Ag6SbAsO8 (P23) by LDA (remark: doubtful: it includes the strain energy of another functional's geometry) -> enthalpy of mixing ΔH_mix from the P-43n end members Ag3AsO4 and Ag3SbO4 4.695 meV/atom